When a Ga atom (bonded to 4 O; 3.37 Å from the defect) at an O vacancy (charge +2; the missing O was bonded to 3 Ga; nearest metals Ga at 2.0 Å, Ga at 2.1 Å, Ga at 2.7 Å, Ga at 2.7 Å and Zn at 3.2 Å) in amorphous Ga-Zn oxide (Ga:Zn = 5:1) is calculated with DFT-r2SCAN (remark: such values missed their lab check; a learned potential made the glass), the ⁷¹Ga quadrupole coupling C_Q (eQV_zz/h) is 16.7 MHz and the asymmetry parameter η of the electric field gradient tensor is 0.39.
When a Ga atom (bonded to 5 O; 3.21 Å from the defect) at an O vacancy holding one H (charge -1; as H on metal; the missing O was bonded to 2 In and 2 Ga; nearest metals Ga at 1.6 Å, Ga at 1.7 Å, In at 2.5 Å, In at 2.9 Å and In at 3.5 Å) in amorphous In-Ga-Zn-O (In:Ga:Zn = 3:2:1) is calculated with DFT-r2SCAN (remark: such values missed their lab check; a learned potential made the glass; metals trap two of the electrons, and in HSE06 such forms are almost never as stable as charge +1; includes a lasting rearrangement of the glass), the ⁷¹Ga quadrupole coupling C_Q (eQV_zz/h) is 5.9 MHz and the asymmetry parameter η of the electric field gradient tensor is 0.71.